Computed values

As measured, unstrained CuGaS2 (I-42d) has a band gap of 2.53 eV. We ran hybrid DFT (HSE06) on chalcopyrite CuGaS2 in I-42d (+1.5% uniaxial strain along [100]) and found that its calculated band gap is 2.2 eV. We ran hybrid DFT (HSE06) on MgHgZnSe3 in P63mc (at 6 GPa) and found that its calculated band gap is 1.5 eV.